Simulation summary

Compound	Space group	Case	measured	Theory	Result
Ir4HgP12	Im-3	-	-	DFT (r2SCAN)	G-modulus 126 GPa; elastic modulus 307 GPa
P2O3	Fdd2	-	P2O3 (P21/m): static permittivity = 3.2 (295 K, solid at melting point, slightly impure sample)	hybrid DFT (HSE06)	εs 4.3
LiZnIn	Pnma	-	-	DFT (r2SCAN)	magnetization M 0.00 μB/atom
thortveitite-type Sc2Si2O7	-	-	density = 3.3 g/cm³ (thortveitite)	DFT (r2SCAN)	calculated density 3.39 g/cm3; E_hull (compound itself excluded from the hull) -31 meV per atom; atomisation energy per atom 6.83 eV per atom
Mn3As2	Pn-3m	-	-	r2SCAN+rVV10	atomic volume 19.9 Å³/atom
MgB8O6	C2/m	temperature: 300	-	Boltzmann equation in r2SCAN	Tr(κL)/3 at room temperature from DFT (r2SCAN) and the Boltzmann transport equation 20.05 W/(m·K)
Ag4CuI4Br	I-4	-	-	DFT (r2SCAN)	calculated density 5.50 g/cm3; E_hull (compound itself excluded from the hull) 17 meV per atom; atomisation energy per atom 2.48 eV per atom
TlCuZrS3	Cmcm	-	-	hybrid DFT (HSE06)	calculated energy gap 1.55 eV
MoGeSi	P4/nmm	-	-	DFT (PBEsol)	ρ(300 K) for 8 nm × 8 nm wire 31.1 uOhm cm
ErPt2B2C	I4/mmm	-	-	linear response in PBEsol	electron-phonon coupling strength 1.38
BaAuSi	P63/mmc	-	-	DFT (PBEsol)	minimum eigenvalue of the electron-phonon resistivity tensor ρe-ph at room temperature 25.86 uOhm cm; electrical resistivity anisotropy ratio (max/min) 7.03; phonon contribution to the electrical resistivity at 77 K (Ziman formula) 6.63 uOhm cm; temperature coefficient of the phonon-limited resistivity at room temperature 0.36 % per K; Drude transport lifetime τtr at room temperature 6.4 fs; ħω_p (PBEsol) 4.58 eV
Li2CdF4	C2/m	-	-	DFT (r2SCAN)	clamped-ion dielectric permittivity ε(∞) 2.03; wavenumber of the softest optical phonon 70 cm-1; highest zone-centre phonon wavenumber with the longitudinal-optical (LO) correction 623 cm-1; total bandwidth of hyperbolic dispersion 328 cm-1; lowest IR-active phonon frequency 107 cm-1
PrPdIn	P-62m	-	-	r2SCAN+rVV10	calculated density 8.63 g/cm3; E_hull (compound itself excluded from the hull) -50 meV per atom; density of states at the Fermi energy 0.89 per eV per atom
RhPtZn2	Fm-3m	-	-	DFT (r2SCAN)	bandwidth of hyperbolic dispersion 0.00 eV; metric chroma (C*) 8; perceptual lightness L* 79; a* -2; CIELAB b* 8; lowest principal plasma energy 6.03 eV
K3TlO2	Imm2	-	-	DFT (r2SCAN)	calculated density 3.95 g/cm3; E_hull (compound itself excluded from the hull) -22 meV per atom; atomisation energy per atom 2.88 eV per atom
KIn(CO3)2	R-3	-	-	DFT (r2SCAN)	calculated energy gap 4.16 eV